{"compound": "monoclinic Co5Ni", "space_group": "C2/m", "method": "DFT (r2SCAN)", "number of electrons in occupied 3d states per Co atom": 7.7, "band center ε_3d − EF of occupied Co states [eV]": -2.99, "number of electrons in occupied 3d states per Ni atom": 8.8, "band center ε_3d − EF of occupied Ni states [eV]": -2.46}
{"compound": "LaGa4Al2", "space_group": "Immm", "method": "DFT (r2SCAN)", "number of electrons in occupied 5d states per La atom": 2.3, "band center ε_5d − EF of occupied La states [eV]": -2.59, "number of electrons in occupied 4f states per La atom": 0.2, "band center ε_4f − EF of occupied La states [eV]": -2.05, "number of electrons in occupied 4s states per Ga atom": 1.0, "band center ε_4s − EF of occupied Ga states [eV]": -7.12}
{"compound": "cubic UPdCu4", "space_group": "F-43m", "method": "DFT (r2SCAN)", "number of electrons in occupied 6d states per U atom": 3.3, "band center ε_6d − EF of occupied U states [eV]": -3.11, "number of electrons in occupied 5f states per U atom": 2.9, "band center ε_5f − EF of occupied U states [eV]": -0.71, "number of electrons in occupied 4d states per Pd atom": 9.3, "band center ε_4d − EF of occupied Pd states [eV]": -2.96}
{"compound": "tetragonal BaRhZnIn2", "space_group": "P4/mmm", "method": "DFT (r2SCAN)", "number of electrons in occupied 5p states per Ba atom": 5.9, "band center ε_5p − EF of occupied Ba states [eV]": -14.19, "number of electrons in occupied 4d states per Rh atom": 8.5, "band center ε_4d − EF of occupied Rh states [eV]": -2.77, "number of electrons in occupied 3d states per Zn atom": 10, "band center ε_3d − EF of occupied Zn states [eV]": -7.15}
{"compound": "trigonal KFeAlH6", "space_group": "P312", "method": "DFT (r2SCAN)", "number of electrons in occupied 1s states per H atom": 1.2, "centroid of the occupied H 1s PDOS (E_VBM = 0) [eV]": -4.17}
{"compound": "cubic BaCaPd4", "space_group": "F-43m", "method": "DFT (r2SCAN)", "number of electrons in occupied 5p states per Ba atom": 5.9, "band center ε_5p − EF of occupied Ba states [eV]": -13.71, "number of electrons in occupied 4d states per Pd atom": 9.5, "band center ε_4d − EF of occupied Pd states [eV]": -2.79}
{"compound": "triclinic C12H10ClF3O3", "space_group": "P-1", "method": "r2SCAN+rVV10", "number of electrons in occupied 2p states per C atom": 2.6, "centroid of the occupied C 2p PDOS (E_VBM = 0) [eV]": -5.22, "number of electrons in occupied 1s states per H atom": 0.7, "centroid of the occupied H 1s PDOS (E_VBM = 0) [eV]": -5.33, "number of electrons in occupied 2p states per O atom": 4.3, "centroid of the occupied O 2p PDOS (E_VBM = 0) [eV]": -4.32}
{"compound": "cubic Ca12Bi4N3S", "space_group": "Im-3m", "method": "r2SCAN+rVV10", "number of electrons in occupied 3p states per S atom": 5.4, "band center ε_3p − EF of occupied S states [eV]": -5.44}
{"compound": "orthorhombic Ca3Au7Sn4", "space_group": "Imm2", "method": "DFT (r2SCAN)", "number of electrons in occupied 5d states per Au atom": 9.7, "band center ε_5d − EF of occupied Au states [eV]": -4.78, "number of electrons in occupied 5s states per Sn atom": 1.6, "band center ε_5s − EF of occupied Sn states [eV]": -7.71, "number of electrons in occupied 5p states per Sn atom": 3.2, "band center ε_5p − EF of occupied Sn states [eV]": -3.29}
{"compound": "tetragonal Hf2TiRh", "space_group": "P4/mmm", "method": "DFT (r2SCAN)", "number of electrons in occupied 5d states per Hf atom": 3.0, "band center ε_5d − EF of occupied Hf states [eV]": -2.05, "number of electrons in occupied 3d states per Ti atom": 2.9, "band center ε_3d − EF of occupied Ti states [eV]": -1.06, "number of electrons in occupied 4d states per Rh atom": 8.3, "band center ε_4d − EF of occupied Rh states [eV]": -3.12}
{"compound": "tetragonal Li2CaSiS4", "space_group": "I-42m", "method": "DFT (r2SCAN)", "number of electrons in occupied 3p states per Si atom": 2.2, "number of electrons in occupied 3p states per S atom": 5.0, "centroid of the occupied S 3p PDOS (E_VBM = 0) [eV]": -2.22}
{"compound": "MgAl2(PO4)2(OH)2·8H2O", "space_group": "P-1", "method": "DFT (r2SCAN)", "number of electrons in occupied 3p states per Al atom": 0.7, "centroid of the occupied Al 3p PDOS (E_VBM = 0) [eV]": -4.77, "number of electrons in occupied 1s states per H atom": 0.4, "centroid of the occupied H 1s PDOS (E_VBM = 0) [eV]": -6.71, "number of electrons in occupied 3p states per P atom": 1.1, "centroid of the occupied P 3p PDOS (E_VBM = 0) [eV]": -4.94}